Calculated properties

When Ru-on-Ru(0001) thermal ALD (Ru(η4-C4H6)(PhEt) → O2 → CH3OH) (doses: 10 Pa for 2 s then 100 Pa for 10 s then 100 Pa for 10 s, with 5 s purges, PhEt: ethylbenzene) is calculated with a mean-field microkinetic model on r2SCAN+rVV10//rev-vdW-DF2 (worse than guessing on published processes) (remark: this model missed its lab check; the precursor already loosens a ligand as it lands; the model has no sink for the precursor's carbon, so any that stays limits growth; self-limited growth), the net Ru growth per cycle (200 °C) is 2.7 atoms/nm², the net Ru growth per cycle (300 °C) is 2.2 atoms/nm² and the net Ru growth per cycle (400 °C) is 1.1 atoms/nm².
We ran a mean-field microkinetic model on RPBE//rev-vdW-DF2 (worse than guessing on published processes) on thermal ALD of RuSi on Ru/Si-terminated CsCl-type RuSi(110) from Ru(EtCp)2, then SiH3N(CH3)2 (doses: 10 Pa for 2 s then 100 Pa for 10 s, with 5 s purges) (remark: this model missed its lab check; growth from the precursor alone may be false; the model has no sink for the precursor's carbon, so any that stays limits growth; no growth of RuSi, with solid C favoured; that may be false, as this functional puts deposition too far uphill; not yet steady) and found that its net Ru growth per cycle (200 °C) is 0.00 atoms/nm² and its net Si growth per cycle (200 °C) is 0.00 atoms/nm².